Calculated properties

With r2SCAN, we obtain for LaPt₃As (space group #107) a CIELAB lightness L* of 73, a color coordinate a* of -10, a b* of -2 and a C* of 10.

With r2SCAN, we obtain for ScTi5Ru6 (space group Immm) a plasma frequency of 4.50 eV, a square root of the mean-square Fermi velocity of 6.95 ×10⁵ m/s, a product of resistivity and mean free path of 17.7 ×10⁻¹⁶ Ω m², a lowest Drude plasma frequency of 4.39 eV, a largest principal plasma frequency of 4.62 eV and a resistivity scaling figure of merit ρλ for the best axis of 16.7 ×10⁻¹⁶ Ω m².

With r2SCAN, we obtain for CaCu₆O₈ (space group #225) a Fermi-level DOS projected onto Ca 3d orbitals (per eV per Ca atom) of 0.014, a Fermi-level DOS projected onto Cu 3d orbitals (per eV per Cu atom) of 0.18 and a Fermi-level DOS projected onto O 2p orbitals (per eV per O atom) of 0.15.

Calculations on YZrCu₄ (space group #47) with r2SCAN yield a Fermi-level DOS projected onto Y 4d orbitals (per eV per Y atom) of 0.89, a Fermi-level DOS projected onto Zr 4d orbitals (per eV per Zr atom) of 1.50 and a Fermi-level DOS projected onto Cu 3d orbitals (per eV per Cu atom) of 0.093.

With r2SCAN with spin–orbit coupling, we obtain for MgSe₂ (space group #58) a spin splitting ΔEVB of 0.00 meV, an α (VB spin splitting) of 0.00 eV Å, a conduction-electron spin splitting of 0.00 meV and a conduction-band spin-splitting constant α of 0.00 eV Å.

Calculations on Cu₃I₂Cl (space group #44) with r2SCAN+rVV10 yield an E_f of -0.29 eV atom⁻¹.

Calculations on CuCd(SeO₃)₂ (space group #14) with r2SCAN yield an energy separation to the next valence band of the same spin of 0.00 eV.

Calculations on CaYbH₂Cl₂ (space group #99) with r2SCAN shifted to the HSE06 gap yield a refractive index extrapolated to infinite wavelength of 1.96, a high-frequency dielectric constant ε∞ of 3.84, an index of refraction n for 589 nm light of 2.04, a Δn (long-wavelength limit) of 0.035, a Δn at 589 nm of 0.055 and a direct absorption onset at α = 1 μm⁻¹ of 2.67 eV.